Calculated properties

r²SCAN with semicore states gives an O atom (bonded to 1 In, 1 Ga and 1 Zn at 1.86 to 2.05 Å) in a-InGaZnO (In:Ga:Zn = 1:4:1) (sample 7, generated by quenching, no defect introduced) (remark: such values missed their lab check; a learned potential made the glass) a C_Q(¹⁷O) of 5.12 MHz.
PBE0-D3(BJ)//ωB97X-D3(BJ) predicts that the gas-phase dissociative ionization e⁻ + SiCl(NMe2) → SiCl + NMe2⁺ (rearranged) + 2 e⁻ (remark: not checked against measurements) has a thermodynamic energy threshold E_thr at 0 K of 9.79 eV.
HSE06 predicts that Cl on O's site in amorphous In-Zn oxide (In:Zn = 2:1) (at an O site originally bonded to In at 2.10 Å, In at 2.18 Å, In at 2.26 Å, In at 2.26 Å) (remark: a learned potential made the glass; not checked against measurements; one site in one model) has a Fermi level, counted upwards from the conduction band minimum, at which the ion takes two electrons and parts into a neutral O vacancy and a distant ion (charge +1) of 0.74 eV.
HSE06 predicts that a H interstitial next to a substitutional Nb impurity at the Hf site in baddeleyite-type hafnia (charge -1, spin 1/2, about C1 symmetry, nucleus: Hf with 7 O at 2.01 to 2.27 Å, 3.9 Å from the atom with the most spin) (remark: hardly checked against measurements for such a metal; the isotropic part lacks core polarization) has a ¹⁷⁷Hf principal hyperfine coupling constant (smallest in magnitude) of 5.39 MHz, a principal component of A(¹⁷⁷Hf) with the second-largest magnitude of 5.41 MHz and a ¹⁷⁷Hf principal hyperfine coupling constant (largest in magnitude) of 6.51 MHz.
r²SCAN+rVV10 on rescaled rev-vdW-DF2 geometries predicts that substitutional Zr at a site 3.6 Å below the Cu(100) surface (remark: the same calculation in rev-vdW-DF2 missed its lab check on pure metals) has an E_sub (Zr replacing Cu, solid Zr and Cu as references) of 0.62 eV and a segregation energy relative to the equivalent site 5.4 Å below the surface (negative if this site is favored) of 0.11 eV.
r²SCAN+rVV10 gives the etch step (*Ge)(*Si)SiCl2 + Cl2(g) → (*Ge)SiCl3 + *SiCl (Cl2 breaking the Si-Si back bond; once the site has reacted with 1 Cl2) on Si0.5Ge0.5(100)-2×1 capped with one Cl per dimer atom (1.22 nm² surface cell) (remark: not checked against measurements; includes the strain of a crowded layer; one random arrangement of the alloy) an adsorption energy before reaction (negative if bound) of -0.20 eV and an energy change from the separated reactants to the product of -2.83 eV.
PBE0-D3(BJ)/SMD//B3LYP-D4 predicts that aqueous Si-P hydrolysis of the model cluster SiF3-PH2 (representing phosphorus-doped Si) (associative mechanism, in pure water, 3 extra water molecules treated explicitly) (remark: this method missed its lab check; the change with temperature is unreliable) has a log10(k_Eyring/s⁻¹) per bond at 80 °C in pure water of 6.3 and a log10(k_Eyring/s⁻¹) per bond at 160 °C in pure water of 6.0.
r²SCAN+rVV10 predicts that wurtzite GaN with Be on 16.7% of the cation sites and Hf on 16.7% of the cation sites (stress-free, one quasi-random Ga32Be8Hf8N48 cell) has a mass density ρ of 6.771 g/cm³, an effective polar phonon frequency perpendicular to c of 528 cm^-1 and an effective polar phonon frequency parallel to c of 444 cm^-1.